First-principles data

crystal & space group & system & method & result \\
\hline
Y2AsPO8 & I-42d & - & DFT-PBEsol & m$_e$* 0.86 m₀ \\
MoReS3Se & Pmm2 & -2.4% biaxial strain in the (010) plane, other dimensions held & rev-vdW-DF2 & density of states within about 0.4 eV of the Fermi energy 0.384 states/eV per atom; strain energy per atom 13.93 meV per atom; avg. in-plane stress (+ = tension) -5.360 GPa \\